θ-Al2O3 (space group C2/m), hafnium-magnesium pair (Hf(Al)–Mg(Al)), charge -1, spin 1/2, on the Al site with 6 O at a mean 1.93 Å and the Al site with 6 O at a mean 1.93 Å, about C1 symmetry, nucleus: Al with 4 O at 1.75 to 1.80 Å, 3.01 Å from the atom with the most spin by PBEsol on HSE06 geometries (remark: the isotropic part lacks core polarization) -> isotropic component of the aluminum-27 hyperfine interaction 33.5 MHz, ²⁷Al anisotropic hyperfine constant b (A∥ = a + 2b) 5.85 MHz
wurtzite AlN, hafnium-zinc pair (Hf(Al)–Zn(Al)), charge +1, spin 1/2, about Cs symmetry, nucleus: Al with 4 N at 1.89 to 1.90 Å, 2.89 Å from the atom with the most spin by r2SCAN on HSE06 geometries (remark: the isotropic part lacks core polarization) -> isotropic component of the aluminum-27 hyperfine interaction 5.66 MHz, ²⁷Al anisotropic hyperfine constant b (A∥ = a + 2b) 0.38 MHz